{"formula": "CaCoCuSi2", "sg": "I-4m2", "xc": "DFT (r2SCAN)", "Poisson's ratio from the Hill-averaged bulk and shear moduli": 0.265, "polycrystalline longitudinal sound velocity [km/s]": 6.430, "polycrystalline transverse sound velocity [km/s]": 3.638, "θD^el [K]": 484.1}
{"formula": "C2H8ClN5O", "sg": "P-1", "case": "at 2 GPa", "xc": "B3PW91", "computed smallest valence-to-conduction band gap at the same k-point [eV]": 6.218}
{"formula": "Sn2Ag3Ni3", "sg": "P4mm, no. 99", "case": "-1.2% biaxial strain in the (001) plane", "xc": "DFT (PBEsol)", "V/N [A^3/atom]": 15.2}
{"formula": "As4Te3S3", "sg": "Cm", "case": "-1.2% biaxial strain in the (001) plane", "xc": "HSE06+D3", "V/N [A^3/atom]": 25.0}